DFT results

At the RPBE on r²SCAN geometries level, Pd substituting for Si (Pd_Si) in orthorhombic Ir1 Si1 [Pnma] (rich limits from the elemental reference phases or the onset of spontaneous vacancy formation, neglecting secondary compound phases) (remark: not checked against measurements) shows a solution energy (Ir-rich, Pd from bulk Pd) of 1.52 eV and a solution energy (Si-rich, Pd from bulk Pd) of 2.84 eV.
At the RPBE on r²SCAN geometries level, Os substituting for Ni (Os_Ni) in cubic Ni3 Si1 [Pm3̄m] (remark: not checked against measurements) shows a solution energy (against bulk Os and bulk Ni) of 1.19 eV.
At the r²SCAN+rVV10 on rescaled r²SCAN geometries level, Br bound to the Mo vacancy in cubic Mo3 Si1 [Pm3̄n] (Br with 6 Mo and 3 Si neighbors, incl. Mo vacancy formation, μ_Br from HBr with H₂ as product, μ_Mo from pure Mo) (remark: not checked against measurements) shows a solution energy (without zero-point energy) of 5.40 eV and a solution energy (with zero-point energy from r2SCAN) of 5.41 eV.
According to DFT (r2SCAN), B bound to the Si vacancy in hexagonal Si3 Ti5 [P6₃/mcm] (B coordinated by 9 Ti, vacancy formation energy included, referenced to α-rhombohedral B and elemental Si) (remark: not checked against measurements) has a solution energy (without zero-point energy) of 1.23 eV.
At the optB86b-vdW on r²SCAN geometries level, Mg substituting for Rh (Mg_Rh) in orthorhombic Rh1 Si1 [Pnma] (remark: not checked against measurements) shows a solution energy (against bulk Mg and bulk Rh) of 1.87 eV.
At the r²SCAN+rVV10 on r²SCAN geometries level, an excess Co atom in non-crystalline Si₄O₅N₂ (defect charge -1, EF at mid-gap, mean over cells (lowest-energy site in each)) (remark: not checked against measurements; a learned potential made the glass) shows a solution energy (against bulk Co) of 2.74 eV and a solution energy (against a free Co atom) of -2.15 eV.
According to DFT (r2SCAN), Na substituting for Al (Na_Al) in cubic Al2 Pt1 [Fm3̄m] (remark: not checked against measurements) has a solution energy (against bulk Na and bulk Al) of 1.93 eV.